First-principles data

- Pt2HgZn (Pmmm, orthorhombic): r2SCAN formation enthalpy -0.29 eV per atom
- SrCa2H6 (P-3m1, trigonal): r2SCAN+rVV10 hole effective mass in the heaviest direction 0.33 m₀, vertical energy spacing from the valence band edge to the next band below 2.00 eV, smallest splitting between the lowest and next conduction bands near the conduction band minimum 1.43 eV, minimum energy spacing between the highest and second-highest valence bands near the band edge 1.73 eV
- NaHgCl (P4/nmm, tetragonal): r2SCAN+rVV10 crystallographic density D_x 5.86 g/cm3, energy above the convex hull of competing phases 149 meV/atom, atomisation energy per atom 2.34 eV per atom, density of states at the Fermi energy 0.11 per eV per atom
- barium disulfide (I4/mcm, tetragonal): r2SCAN+rVV10 dn_avg/dP 16.26 10⁻³ per GPa, maximum stress-optic coefficient 27.8 per TPa, maximum M_2 (longitudinal acoustic mode) 18.99 10⁻¹⁵ s³/kg, maximum Brillouin figure of merit n⁷p²/(ρv) 346.9 10⁻⁹ m² s/kg
- La2OsIrI (P-6m2, hexagonal): r2SCAN+rVV10 formation enthalpy -0.85 eV per atom
- Ra8HfSn3O16 (I4/mmm, tetragonal), ISPIN = 1: r2SCAN formation enthalpy -2.70 eV per atom
- LaIrSi2 (Cmcm, orthorhombic): r2SCAN volume per atom 19.5 Å³ per atom
- Sr3Mg (Pm-3m, cubic): r2SCAN volume per atom 45.8 Å³ per atom
- ZnSiAsP (Pmm2, orthorhombic): r2SCAN conduction-band effective mass 0.23 m₀
- KNaTl2Se4 (I422, tetragonal): r2SCAN+rVV10 ε(0) 20.7
- Na2Sr2Hg (I4/mmm): PBEsol crystallographic density D_x 3.82 g/cm3, density of states at the Fermi energy 0.44 per eV per atom
- 2H-molybdenum sulfoselenide: r2SCAN+D4 conduction-band effective mass 0.66 m₀
- Ag4TeSe3S4 (P1): r2SCAN crystallographic density D_x 5.28 g/cm3, energy above the convex hull of competing phases 56 meV/atom, atomisation energy per atom 2.79 eV per atom
- NaBa2CuO4 (P4/mmm), temperature: 300: Boltzmann equation in PET-MAD (on a structure that the potential relaxed and DFT didn't) directionally averaged lattice contribution to the thermal conductivity at 300 K (MLFF + BTE) 4.70 W/mK, MLIP-BTE lattice thermal conductivity κ_L in the best-conducting direction at 300 K 5.20 W/mK, phonon thermal conductivity κ_ph in the direction where it is lowest, from the Boltzmann equation with an ML potential at 300 K 4.40 W/mK, highest-to-lowest directional ratio of lattice thermal conductivity κ_l at 300 K obtained by solving the BTE with a machine learning potential (MLP) 1.19, MLIP-BTE average κ_lat at 300 K with no isotope scattering 4.70 W/mK, mean frequency-normalised phonon linewidth at 300 K from MLIP-based Boltzmann transport 2.2 %
- La3MnAlS7 (P63, hexagonal): r2SCAN maximum local magnetic moment 4.24 μ_B, magnetization 0.00 T, min(E_non-FM) − E_FM -95 meV per magnetic atom
- thallium hexachlorohafnate (Fm-3m, cubic): r2SCAN+rVV10 frequency of the lowest-lying optic mode at the zone centre -26 cm⁻¹, highest zone-centre vibrational frequency including the LO shift 346 cm⁻¹